Crystal & Space group & System & Theory & Remark & Formation energy relative to the most stable H site in the extreme V-rich limit, where a native defect has zero formation energy [eV] & Formation energy relative to the most stable H site in the extreme Si-rich limit, where a native defect has zero formation energy [eV] & Defect formation energy relative to the lowest-energy H site, with chemical potentials halfway between their extremes [eV] \\
\hline
VSi2 & P6222 & interstitial H next to a vacancy of V & RPBE & not checked against measurements & 2.80 & 0.00 & 1.18 \\